{"formula": "ZrTaSi", "sg": "Pnma", "xc": "MACE-MPA-0 (machine-learned potential)", "Hill shear modulus [GPa]": 99.06, "E_Hill [GPa]": 247.1, "isotropic Poisson ratio (VRH)": 0.247, "isotropic aggregate V_P [km s⁻¹]": 5.632, "S-wave velocity of the polycrystalline material [km s⁻¹]": 3.263, "Debye temperature from elastic constants [K]": 412.4}
{"formula": "erbium iron gallium carbide Er₂Fe₁₄Ga₃C₂", "sg": "C2/m", "xc": "DFT (PBE)", "formation energy per atom [eV atom⁻¹]": -0.15}
{"formula": "Si₃Ge₅", "sg": "Pm", "xc": "DFT (PBEsol)", "theoretical density [g/cm3]": 4.266, "mean nearest-neighbour distance [Å]": 2.401, "a-axis length [Å]": 6.822, "b [Å]": 3.945, "c lattice constant [Å]": 12.94, "lattice angle β of the conventional cell [°]": 90.02}
{"formula": "cobalt nickel cadmium carbide Co₃Ni₃Cd₂C₂", "sg": "P4mm", "xc": "r2SCAN meta-GGA", "near-Fermi-level density of states (DOS, window half-width ≈ 0.2 eV) [states/eV per atom]": 0.562, "spin polarization near E_F [%]": -36.76, "maximum local spin moment [μ_B]": 1.545}
{"formula": "Ag₂FeC₂O₆", "sg": "R3̄", "xc": "r2SCAN meta-GGA", "net spin moment [μB per atom]": 0.00}
{"formula": "TiAl3-type Pd₃In", "sg": "I4/mmm", "case": "started as I4/mmm (form 2)", "xc": "PET-OMAD-S (machine-learned potential)", "mean atomic volume [A^3/atom]": 15.6}
{"formula": "hafnium zirconium nitride Hf₃ZrN₄", "sg": "Imm2", "case": "-1% uniaxial strain along [010]", "xc": "r2SCAN meta-GGA", "d_max from Hf to its first coordination shell [Å]": 2.267, "average lateral strain [%]": 0.183}
{"formula": "Al₄Te₂SeS", "sg": "P3m1", "case": "-2% uniaxial strain along [1-100]", "xc": "PBE+D3(BJ)", "CBM effective mass [m₀]": 0.42}